Simulation summary

DFT (PBE) predicts that the (10-10) surface of Al2GaB3N3P3 (space group P31m) (9.6 Å film) has a mean nearest-neighbour distance of 1.724 Å, a geometric slab thickness excluding atomic radii of 8.458 Å and a minimum interatomic distance of 1.411 Å.